DFT results

Task: estimate the GGA-PBEsol result for aluminum diffusion along the Σ=5 (001) twist boundary of face-centred cubic Cu (remark: the same calculation in r2SCAN missed its lab check; may depend on the cell's width).
Answer: segregation energy from its most stable site in bulk Cu (negative if bound) -0.13 eV